Task: estimate the r²SCAN result for WNiP₂ (Pmn2₁, #31).
Answer: net spin moment 0.00 μB/atom